{"formula": "Mg2Pd4Sn3", "sg": "C2/m", "xc": "GGA-PBEsol", "remark": "without LO-TO splitting", "highest zone-center phonon [cm⁻¹]": 253}
{"formula": "CaPtZnAl2", "sg": "I4mm", "xc": "GGA-PBEsol", "remark": "without LO-TO splitting", "highest zone-center phonon [cm⁻¹]": 321}
{"formula": "AgMnBr3", "sg": "C2/m", "xc": "MACE-MPA-0 (machine-learned potential)", "remark": "without LO-TO splitting", "highest zone-center phonon [cm⁻¹]": 176}
{"formula": "CaRu4Ge6", "sg": "I-42m", "xc": "MACE-MPA-0 (machine-learned potential)", "remark": "without LO-TO splitting", "highest zone-center phonon [cm⁻¹]": 278}
{"formula": "Cd3Zn2S3Te2", "sg": "I-4m2", "xc": "Stillinger-Weber (force field)", "remark": "without LO-TO splitting", "highest zone-center phonon [cm⁻¹]": 410}
{"formula": "V4CrMn3", "sg": "P4/mmm", "xc": "GGA-PBEsol", "remark": "without LO-TO splitting", "highest zone-center phonon [cm⁻¹]": 375}
{"formula": "Au2SnBi2", "sg": "P21/m", "xc": "MACE-MPA-0 (machine-learned potential)", "remark": "without LO-TO splitting", "highest zone-center phonon [cm⁻¹]": 131}
{"formula": "Ni3Cu4", "sg": "C2/m", "xc": "PET-OMat-S (machine-learned potential)", "remark": "without LO-TO splitting", "highest zone-center phonon [cm⁻¹]": 290}
{"formula": "V2Au3", "sg": "P4/nmm", "xc": "r²SCAN", "remark": "doubtful; without LO-TO splitting", "highest zone-center phonon [cm⁻¹]": 327}
{"formula": "CuBSe2", "sg": "Pna21", "xc": "GGA-PBEsol", "remark": "without LO-TO splitting", "highest zone-center phonon [cm⁻¹]": 621}
{"formula": "LaPdZn2Si", "sg": "Imm2", "xc": "PET-OMat-S (machine-learned potential)", "remark": "without LO-TO splitting", "highest zone-center phonon [cm⁻¹]": 291}
{"formula": "HfWN", "sg": "P3m1", "xc": "GGA-PBEsol", "remark": "without LO-TO splitting", "highest zone-center phonon [cm⁻¹]": 576}
{"formula": "CrWCN", "sg": "P3m1", "xc": "GGA-PBEsol", "remark": "without LO-TO splitting", "highest zone-center phonon [cm⁻¹]": 726}
{"formula": "Sc2Au3In", "sg": "P-3m1", "xc": "GGA-PBEsol", "remark": "without LO-TO splitting", "highest zone-center phonon [cm⁻¹]": 236}
{"formula": "Mg2PtSn", "sg": "P63/mmc", "xc": "AM05", "remark": "without LO-TO splitting", "highest zone-center phonon [cm⁻¹]": 314}
{"formula": "MgAg3Ga3", "sg": "R-3m", "xc": "GGA-PBEsol", "remark": "without LO-TO splitting", "highest zone-center phonon [cm⁻¹]": 240}
{"formula": "ZnWN2", "sg": "P63/mmc", "xc": "GGA-PBEsol", "remark": "without LO-TO splitting", "highest zone-center phonon [cm⁻¹]": 728}
{"formula": "AuRhO2", "sg": "P63/mmc", "xc": "GGA-PBEsol", "remark": "without LO-TO splitting", "highest zone-center phonon [cm⁻¹]": 634}
{"formula": "Mg2CdZn2S5", "sg": "I-4m2", "xc": "MACE-MPA-0 (machine-learned potential)", "remark": "without LO-TO splitting", "highest zone-center phonon [cm⁻¹]": 386}
{"formula": "Nb8Fe", "sg": "Fmmm", "xc": "GGA-PBEsol", "remark": "without LO-TO splitting", "highest zone-center phonon [cm⁻¹]": 223}
{"formula": "VMoAs4", "sg": "Cm", "xc": "PET-OMat-S (machine-learned potential)", "remark": "without LO-TO splitting", "highest zone-center phonon [cm⁻¹]": 303}
{"formula": "Hf5Ru4Zn", "sg": "P4/mmm", "xc": "MACE-MPA-0 (machine-learned potential)", "remark": "without LO-TO splitting", "highest zone-center phonon [cm⁻¹]": 197}
{"formula": "Ba2HgSb2", "sg": "Cmc21", "xc": "PET-OMat-S (machine-learned potential)", "remark": "without LO-TO splitting", "highest zone-center phonon [cm⁻¹]": 116}
{"formula": "Cs5CuSb2", "sg": "R-3m", "xc": "GGA-PBEsol", "remark": "without LO-TO splitting", "highest zone-center phonon [cm⁻¹]": 239}